compound  space group  case  functional  remark  copper-63 isotropic hyperfine parameter [MHz]
cubic indium oxide  -  copper incorporated on the indium sublattice (Cu_In), charge -1, spin 1/2, on the In site with 6 O at a mean 2.19 Å, about C2 symmetry, nucleus: Cu with 4 O at 1.99 to 2.17 Å, part of the defect and with the most spin  hybrid DFT (HSE06)  transition-metal guests' couplings missed their lab check; much of the isotropic part may be the PAW potential's error; the orbital term is left out, and may be large  -307
quartz (silica)  P3_221  copper-nitrogen pair (Cu_i–N_O), charge +1, spin 1/2, about C1 symmetry, nucleus: Cu with 1 N at 1.82 Å and 3 O at 1.93 to 2.31 Å, part of the defect and with the most spin  DD-PBE0 on HSE06 geometries  transition-metal guests' couplings missed their lab check; much of the isotropic part may be the PAW potential's error; the orbital term is left out, and may be large  623
4H-silicon carbide  P6_3mc  copper incorporated on the silicon sublattice (Cu_Si), 4H polytype, charge -1, spin 1, on the hexagonal site of Si, about C3v symmetry, nucleus: Cu with 4 C at 2.00 to 2.03 Å, part of the defect and with the most spin  DD-PBE0 on HSE06 geometries  transition-metal guests' couplings missed their lab check; not fully relaxed; much of the isotropic part may be the PAW potential's error; the orbital term is left out, and may be large  -122
wurtzite ZnO  P63mc  Cu on Zn's site next to N on O's site, charge 0, spin 1, about C1 symmetry, nucleus: Cu with 1 N at 1.82 Å and 3 O at 1.98 to 2.02 Å, part of the defect and with the most spin  PBEsol on HSE06 geometries  transition-metal guests' couplings missed their lab check; much of the isotropic part may be the PAW potential's error; the orbital term is left out, and may be large  -3.43
rutile TiO2  P42/mnm  Cu on Ti's site, charge 0, spin 3/2, about C1 symmetry, nucleus: Cu with 6 O at 1.96 to 1.99 Å, part of the defect and with the most spin  r2SCAN on HSE06 geometries  transition-metal guests' couplings missed their lab check; a lower, rearranged state exists; much of the isotropic part may be the PAW potential's error; the orbital term is left out, and may be large  -171
α-alumina  -  copper interstitial (Cu_i), charge +3, spin 1, about S6 symmetry, nucleus: Cu with 6 O at 1.92 Å, part of the defect and with the most spin  PBEsol on HSE06 geometries  transition-metal guests' couplings missed their lab check; much of the isotropic part may be the PAW potential's error; the orbital term is left out, and may be large  -174